Simulation summary

Formula; Symmetry; Case; Functional; Remark; Ionization energy [eV]
low-temperature argyrodite Ag8SnSe6(110); -; Se termination above Ag, Ag and Ag, from the bulk band edges; HSE06 hybrid DFT; -; 5.8
YPS4(213); I41/acd, no. 142; S (out of PS) termination above 2 S (out of Y2S2), S, 2 S, 2 Y (out of Y2S2), P (out of PS) and P3S3, from the bulk band edges; r2SCAN meta-GGA; -; 6.7
gamma-In2Se3(10-10); -; Se termination above In2Se3, from the bulk band edges; r2SCAN+rVV10; -; 6.0
Na5WO4N; Cmc21; (100) surface, ending in 2 Na over 2 O, from the bulk band edges; r2SCAN meta-GGA; -; 3.5
Lu2Si2O7(001); P43212, no. 96; a half-occupied layer of Lu2Si2O2 termination above O, O, O, O, O, Lu2Si2O2, O, O, O, O, O, Lu2Si2O2, O, O, O, O, O and Lu2Si2O2, from the bulk band edges; r2SCAN meta-GGA; -; 6.5
barium bismuth selenide (Ba3Bi2Se6); C2/m, no. 12; (001) surface plane, a half-occupied layer of Se termination above Bi, from the bulk band edges; r2SCAN+rVV10; -; 5.3
zinc indium gallium oxide (Zn2InGaO5); P63/mmc, no. 194; (11-20) surface plane, Zn2InGaO5 termination above Zn2InGaO5, from the bulk band edges; HSE06 hybrid DFT; -; 7.1
C18H10CuN4O4(01-2); P-1, no. 2; H (out of OH2) termination above H, C, OH (out of OH2) and NH, from the bulk band edges; r2SCAN+rVV10; -; 6.1
calcium titanium oxide (Ca2Ti7O16); R-3, no. 148; (2-1-13) surface plane, 5 O termination above 3 O, from the bulk band edges; HSE06 hybrid DFT; -; 7.8
C2H5AgN2O5(100); P21/c, no. 14; H (out of CH2) termination above H, H, C, N, O, CH (out of CH2) and H, from the bulk band edges; HSE06 hybrid DFT; -; 5.5
ordered Mg0.25Cd0.75O(110); P-43m, no. 215; O termination above 2 Cd, from the bulk band edges; r2SCAN meta-GGA; -; 6.0
C4H3KN2O4(100); C2/c, no. 15; OH termination above O, from the bulk band edges; r2SCAN+rVV10; -; 6.3
thallium aluminum fluoride (Tl2AlF5); Cmcm, no. 63; (110) surface plane, a half-occupied layer of Tl termination above 2 F, from the bulk band edges; r2SCAN meta-GGA; -; 6.4
zinc beryllium sulfide (Zn3BeS4); P-43m, no. 215; (310) surface plane, Zn (out of Zn2S2) termination above S, Zn2S (out of Zn2S2), S, Be (out of ZnBe) and S, from the bulk band edges; HSE06 hybrid DFT; -; 6.1
barium copper tin sulfide (BaCu2SnS4); P3121, no. 152; (10-10) surface plane, S termination above CuS, from the bulk band edges; r2SCAN meta-GGA; -; 4.6
chalcopyrite ZnSiP2; I-42d; (001) surface, ending in half a plane of P over ZnSi, from the bulk band edges; HSE06 hybrid DFT; -; 6.2
Cu2CdSiSe3S(11-2); Cm, no. 8; Cu termination above S, from the bulk band edges; r2SCAN meta-GGA; -; 5.2
tetragonal perovskite TiSnO3(100); P4mm, no. 99; TiO2 termination above SnO, from the bulk band edges; r2SCAN meta-GGA; -; 4.2
geikielite (MgTiO3); R-3, no. 148; (0001) surface plane, Mg termination above 3 O, from the bulk band edges; r2SCAN meta-GGA; -; 6.1
LiSbF4; P213; (110) surface, ending in F over Li, from the bulk band edges; HSE06 hybrid DFT; -; 8.7
YP3O9(001); P21/m, no. 11; YO termination above O and P, from the bulk band edges; HSE06 hybrid DFT; -; 7.8
NaTb(SO4)2·H2O; P3121; (11-20) surface, ending in 3 O over O2H2, from the bulk band edges; HSE06 hybrid DFT; 4f levels left out; 9.1
magnesium mercury cadmium selenide (MgHg2CdSe4); I-42m, no. 121; (001) surface plane, a half-occupied layer of Hg termination above 2 Se, from the bulk band edges; r2SCAN+rVV10; -; 5.8
cubic perovskite CsHgF3; Pm-3m; (100) surface, ending in half a plane of CsF over HgF2, from the bulk band edges; r2SCAN meta-GGA; -; 5.4
hexagonal elpasolite Cs2NaAlF6(0001); R-3m, no. 166; a half-occupied layer of Na termination above CsF3, from the bulk band edges; HSE06 hybrid DFT; -; 6.7
β-SiB3(010); -; a half-occupied layer of Si termination above Si, from the bulk band edges; r2SCAN meta-GGA; -; 5.6
La5O2NS4(001); C2/m, no. 12; a half-occupied layer of S termination above S and La, from the bulk band edges; r2SCAN meta-GGA; -; 5.6
NiP4O11; P21/c; (010) surface, ending in O over O and O, from the bulk band edges; r2SCAN+U; -; 9.0
cubic CrN(210); -; CrN termination above CrN, from the bulk band edges; r2SCAN meta-GGA; -; 4.2
Cu3AsS4(010); Pmn21, no. 31; CuAsS2 termination above Cu2S2, from the bulk band edges; HSE06 hybrid DFT; -; 6.0
Ca3SeS2(10-10); P-3m1, no. 164; a half-occupied layer of CaSe termination above CaS, from the bulk band edges; r2SCAN meta-GGA; -; 5.0
strontium zinc nickel fluoride (SrZnNiF6); P-31c, no. 163; (10-11) surface plane, F termination above SrF (out of SrF2) and Zn, from the bulk band edges; HSE06 hybrid DFT; -; 7.9